Computed values

tetragonal Ag3Ti2 [I4/mmm]
functional: DFT (PBEsol)
magnetization M: 0.26 Bohr magnetons per atom

tetragonal CoCaO [P42/mmc]
functional: TM
magnetization M: 0.34 Bohr magnetons per atom

trigonal AgCo (10-10) surface [P-3m1], 9.3 Å film
functional: hybrid DFT (HSE06)
magnetization M: 1.00 Bohr magnetons per atom

orthorhombic NiCo4Ru (110) surface [Amm2], 5.3 Å film
functional: WC
magnetization M: 1.41 Bohr magnetons per atom

rhombohedral ZnCo3 [R-3m]
functional: HSEsol
magnetization M: 1.38 Bohr magnetons per atom

trigonal NiSn2F6 (10-10) surface [P-3], 10.1 Å film
functional: DFT (PBEsol)
magnetization M: 0.22 Bohr magnetons per atom

tetragonal Mn3B2 (101) surface [P4/mbm], 7.7 Å film
functional: hybrid DFT (HSE06)
magnetization M: 1.65 Bohr magnetons per atom

tetragonal CuPd2Fe (100) surface [I4/mmm], 7.8 Å film
functional: DFT (r2SCAN)
magnetization M: 1.02 Bohr magnetons per atom

tetragonal Zr2Mn2CGe2 (100) surface [I4/mmm], 5.7 Å film
functional: hybrid DFT (HSE06)
magnetization M: 1.15 Bohr magnetons per atom

cubic CoIrSc2 (110) surface [Fm-3m], 4.4 Å film
functional: BEEF-vdW
magnetization M: 0.00 Bohr magnetons per atom

rhombohedral Co2Mn3Te6 [R-3]
functional: WC
magnetization M: 0.81 Bohr magnetons per atom

Pt2Fe3, (001) thin film, about 9 Å thick ({100} on the underlying cubic axes), with Co for the outermost Fe
functional: DFT-LDA
magnetization M: 1.47 Bohr magnetons per atom

NiNbGe2 [P4/nmm], (101) surface, 10.1 Å film
functional: hybrid DFT (HSE06)
magnetization M: 0.19 Bohr magnetons per atom

hexagonal Mo3Cr3ZrP4 [P-6m2]
functional: DFT (PBEsol)
magnetization M: 0.12 Bohr magnetons per atom

MnSe2O5 [C2/c]
functional: HISS
magnetization M: 0.62 Bohr magnetons per atom

GdPdTl [P-62m], (10-10) surface, 13.3 Å film
functional: DFT (PBEsol)
magnetization M: 2.39 Bohr magnetons per atom